DFT results

[r2SCAN+rVV10] free-standing ZrO2 slab (parent phase: polar orthorhombic Pca21, orientation: (011), cation layers: 8), top and bottom surfaces each with 3 adsorbed H2O per 38 Å² cell, polar direction c (remark: not checked against measurements): mean bond length in cation plane 7 from the P+ surface = 2.135 Å, mean bond length in cation plane 8 from the P+ surface = 2.129 Å
[transition-state theory on HSE06-D3(BJ)//r2SCAN+rVV10] Si(100)-(2×1), with one OH and one H on each dimer, and every OH on the same side of the row, reaction O-H* + SiMe3(NMe2) → O-SiMe3* + HNMe2 (SiMe3(NMe2) = (dimethylamino)trimethylsilane), 1.18 nm² cell, gas at 10 Pa (remark: not checked against measurements): Arrhenius-form activation energy for release of the gaseous product from the surface at 250 °C = 0.24 eV, log10 of the desorption rate constant of the gaseous product in s⁻¹ at 250 °C = 12.8
[r2SCAN+rVV10//rev-vdW-DF2] CH3CO on CO/Ir(111) at a precoverage of 7.8 CO/nm², 1.03 nm² surface supercell (remark: the same calculation in rev-vdW-DF2 missed its lab check on clean surfaces; the layer rearranges into a higher form than its reference, and a lower one may exist): formation energy relative to CH4(g), H2O(g) and H2(g) = 1.77 eV, weakening of adsorption relative to the clean surface (positive if weaker) = 0.40 eV
[PBE0-D3(BJ)] gas-phase reaction SeCl(NiPr2) → SeCl + NiPr2 (remark: not checked against measurements): enthalpy of bond dissociation at 298 K = 224.3 kJ/mol, reaction entropy ΔS_r (298 K, 1 bar) = 177 J/(mol K)
[PBEsol ΔSCF on r2SCAN+rVV10 geometries] (101) face of alpha-cristobalite SiO2 carrying 4.9 hydroxyls per square nanometre as single silanols, N atom (in a molecule with no bond to the surface; bonded to 2 C and Si; accepting an H bond from O) of intact adsorbed SiH(NMe2)3, surface coverage 0.61 nm⁻² (remark: not checked against measurements): ΔE_B(N 1s) relative to gas-phase 3DMAS (N bound to 2 C and Si) = 0.34 eV
[r2SCAN + Boltzmann transport with a constant relaxation time] rock salt scandium monosulphide, after r2SCAN structural relaxation (remark: this method missed its lab check on Hall coefficients for a constant mean free path): ordinary R_H at 295 K (low-field limit, negative if electron-like) = -1.77 ×10⁻¹⁰ m³/C
[HSE06-D3(BJ)//r2SCAN+rVV10] a-Al2O3 with an OH site density of 7.2 sites/nm², inhibitor layer of acetic acid (bound by AcOH + OH* → C2H3O2* + H2O), 1.11 nm² surface unit cell (remark: r2SCAN+rVV10 missed its lab check on layers' densities and losses; one patch of a glass that a learned potential made; the full layer is unfavourable at 200 °C and 100 Pa; the slab has a lower form): mean reaction energy of the molecules added between 4.5 and 5.4 per nm² = 0.15 eV, mean reaction energy of the molecules added between 5.4 and 6.3 per nm² = 0.46 eV
[r2SCAN on HSE06 geometries] β-gallia (C2/m), chromium-on-gallium substitution (Cr_Ga), charge 0, spin 3/2, on the Ga site with 6 O at a mean 2.00 Å, about Cs symmetry, nucleus: Ga with 6 O at 1.94 to 2.08 Å, 3.08 Å from the atom with the most spin, mean of 2 alike: ⁶⁹Ga quadrupole coupling constant = 10.3 MHz, local spin population from Voronoi analysis = 0.004 electrons
[optB88-vdW//r2SCAN+rVV10] bare Ru(0001), reaction Ru(cymene)(chd) → C16H21Ru* + H* (by C-H scission; Ru(cymene)(chd) = (1,3-cyclohexadiene)(p-cymene)ruthenium) at a full inhibitor layer of aniline (bound by aniline → C6H6N* + ½ H2; 1.9 per nm²), 1.57 nm² cell (remark: not checked against measurements): E_TS relative to the separated reactants = -0.22 eV, activation barrier from the adsorbed state = 1.08 eV, change in transition-state energy due to the inhibitor (inhibited − uninhibited, most favorable site on each) = 1.52 eV, reaction energy to the adsorbed products, relative to the separated reactants = -0.71 eV
[ωB97M-V//ωB97X-D3(BJ)] pre-reactive complex of the abstraction RuCl4 + H → RuCl3 + HCl in the gas phase, doublet state (remark: not checked against measurements; a ground state's spin is unsure; spin-contaminated): enthalpy relative to the separated reactants at 298 K = -115.7 kJ/mol
[HSE06 on r2SCAN+rVV10 geometries] wurtzite Al0.75Sc0.25N with B on 8.33% of the cation sites, (0001) film at -1% biaxial strain, one quasi-random Al32Sc12B4N48 cell, lowest unconstrained path found for polarization reversal in 48 formula units: computed electronic band gap (at the transition state) = 3.93 eV
[r²SCAN] zinc-blende AlAs (F-43m), K on Al's site: d_min(K–As), q = -2 = 2.82 Å, displacement of K from the lattice site in charge state -2 = 1.02 Å